First-principles data

| crystal | system | theory | remark | bond dissociation energy (BDE) at 0 K [eV] |
|---|---|---|---|---|
| cleavage of the SnH(AsH3)–H bond in gas-phase SnH2(AsH3) | - | ωB97M-V//ωB97X-D3(BJ) | not checked against measurements | 2.70 |
| the gas-phase dissociation FeCpH → FeH + Cp | - | PBE0-D3(BJ)//ωB97X-D3(BJ) | not checked against measurements | 3.68 |
| the gas-phase dissociation ZrF3(NMe2) → ZrF2(NMe2) + F | - | PBE0-D3(BJ)//ωB97X-D3(BJ) | not checked against measurements | 6.50 |
| the gas-phase dissociation ZnH(NEt2) → Zn(NEt2) + H | - | PBE0-D3(BJ)//ωB97X-D3(BJ) | not checked against measurements | 3.38 |
| vapor-phase IrF(NH2) splitting into neutral IrF and NH2 fragments | - | r2SCAN-D4//ωB97X-D3(BJ) | not checked against measurements; includes a large, rough spin-orbit shift; a ground state's spin is unsure | 3.80 |
| gas-phase dissociation Ta(NEtMe)3 → Ta(NEtMe)2 + NEtMe | - | ωB97M-V//ωB97X-D3(BJ) | not checked against measurements | 3.61 |
| gas-phase dissociation GeMe2(tBu) → GeMe2 + tBu | - | B2GP-PLYP-D3(BJ)//ωB97X-D3(BJ) | not checked against measurements; a structure keeps a stray imaginary mode | 1.77 |
| the gas-phase dissociation InCl(NMe3) → In(NMe3) + Cl | - | PBE0-D3(BJ)//ωB97X-D3(BJ) | not checked against measurements | 4.54 |
| cleavage of the TiO–F bond in gas-phase TiOF | - | CCSD(T)//ωB97X-D3(BJ) | not checked against measurements; some of this molecule's thresholds have a large triples correction | 5.91 |
| cleavage of the InH2(OH2)–H bond in gas-phase InH3(OH2) | - | B2GP-PLYP-D3(BJ)//ωB97X-D3(BJ) | not checked against measurements | 3.04 |
| cleavage of the ReO2–Cl bond in gas-phase ReO2Cl | - | ωB97M-V//ωB97X-D3(BJ) | not checked against measurements | 4.78 |
| gas-phase dissociation Ge(OH)(OtBu) → Ge(OtBu) + OH | - | B2GP-PLYP-D3(BJ)//ωB97X-D3(BJ) | not checked against measurements | 4.51 |
| the gas-phase dissociation Te(CF3)2 → Te(CF3) + CF3 | - | r2SCAN-D4//ωB97X-D3(BJ) | not checked against measurements | 2.04 |
| gas-phase dissociation Al(MeCp)Me → Al(MeCp) + CH3 | - | PBE0-D3(BJ)//ωB97X-D3(BJ) | not checked against measurements | 1.13 |
| vapor-phase ZrCl(NH2)2 splitting into neutral ZrCl(NH2) and NH2 fragments | - | ωB97M-V//ωB97X-D3(BJ) | not checked against measurements; a ground state's spin is unsure | 4.59 |
| gas-phase dissociation ZrCl3(Me-amd) → ZrCl3 + Me-amd | Me-amd: N,N'-dimethylacetamidinato | r2SCAN-D4//ωB97X-D3(BJ) | not checked against measurements | 4.54 |
| the gas-phase dissociation InMe2(NEt2) → InMe(NEt2) + CH3 | - | r2SCAN-D4//ωB97X-D3(BJ) | not checked against measurements | 2.40 |
| gas-phase dissociation BH3(NMe3) → BH2(NMe3) + H | - | B2GP-PLYP-D3(BJ)//ωB97X-D3(BJ) | not checked against measurements | 4.26 |
| the gas-phase dissociation CaCl2 → CaCl + Cl | - | ωB97M-V//ωB97X-D3(BJ) | not checked against measurements | 5.02 |
| gas-phase dissociation Sn(O)Me → SnMe + O | - | B2GP-PLYP-D3(BJ)//ωB97X-D3(BJ) | not checked against measurements | 3.49 |
| loss of the allyl radical from gaseous Ni(C3H5) | - | PBE0-D3(BJ)//ωB97X-D3(BJ) | not checked against measurements | 1.84 |
| gas-phase dissociation HfCl3(OiPr) → HfCl2(OiPr) + Cl | - | B2GP-PLYP-D3(BJ)//ωB97X-D3(BJ) | not checked against measurements | 5.34 |
| gas-phase dissociation SnMe3F → SnMe2F + CH3 | - | ωB97M-V//ωB97X-D3(BJ) | not checked against measurements | 2.97 |
| gas-phase dissociation AlCl2(OMe) → AlCl2 + OCH3 | - | CCSD(T)//ωB97X-D3(BJ) | not checked against measurements | 4.93 |